First-principles data

We ran PW6B95-D3(BJ)//ωB97X-D3(BJ) on MoF6 + CH3OH → Mo(CH3O)F5 + HF (gas-phase protonolysis) (remark: the same calculation in ωB97M-V missed its lab check on transition metals' reaction enthalpies) and found that its reaction enthalpy at 298 K is -37.9 kJ/mol. When interstitial Si in C [Fd-3m] (charge -1, 1 unpaired electron, no free-carrier scattering, 1e20 defects/cm³, 300 K, relaxation-time approximation) is calculated with PBEsol (partly with r2SCAN force constants) + T-matrix and Boltzmann transport (remark: the same calculation in r2SCAN missed its lab check on dopants that give free carriers; leaves out scattering by the defect's spin or reorientation; from a small supercell, whose images affect the defect strongly), the phonon frequency (below which 50% of the heat is carried) is 5.8 THz and the phonon mean free path (below which 50% of the heat is carried) is 570 nm.